{"formula": "PdAu2Sn4", "sg": "C2/m", "case": "(010) surface, 8.3 Å film", "xc": "HSE12s", "computed band-gap energy [eV]": 0.00}
{"formula": "trigonal Li2TiF6", "sg": "P-31m", "xc": "DFT-PBEsol", "computed band-gap energy [eV]": 4.67}